crystal & case & functional & remark & result \\
\hline
a-InGaZnO$_4$ (cooling rate 270 K/ps) & H atom (neighbours Zn at 1.70 Å (which has 4 O); nearest O at 2.33 and 2.37 Å) with the most spin in its sphere at interstitial H (charge 0; as H on metal; nearest metals Zn at 1.7 Å, Ga at 2.4 Å, Zn at 2.5 Å, Ga at 2.8 Å and In at 3.0 Å) & LAK on r²SCAN geometries & a learned potential made the glass; the structure isn't a minimum in HSE06; this form is never the stable one in HSE06 & ¹H isotropic hyperfine parameter a 887 MHz; principal hyperfine parameter A$_{ii}$ of ¹H (smallest in magnitude) 884 MHz; ¹H HFCC (intermediate-magnitude principal component) 888 MHz; ¹H hyperfine coupling tensor principal component (largest in magnitude) 890 MHz \\
α-cristobalite SiO2(101) with 4.9 single silanols per nm² & etch step (*O)3SiH + HF(g) → (*O)2SiHF + *OH (HF breaking the Si-O back bond), 1.63 nm² cell & r²SCAN+rVV10 & not checked against measurements & binding energy of the reactant to the surface (negative if bound) -0.69 eV; reaction energy from separated reactants to product -0.02 eV; ΔE$_r$ for the best of the sites examined (separated reactants to product) -0.47 eV \\